Task: estimate the transition-state theory on r²SCAN+rVV10 result for an isolated Ir adatom on Ta(110) under 3% biaxial compressive strain (remark: not checked against measurements).
Answer: hop frequency per pathway in the easiest direction at 25 °C 0.23 s⁻¹, hop frequency per pathway in the easiest direction at 100 °C 84 s⁻¹, hop frequency per pathway in the easiest direction at 250 °C 71000 s⁻¹ and hop frequency per pathway in the easiest direction at 400 °C 2.9e+06 s⁻¹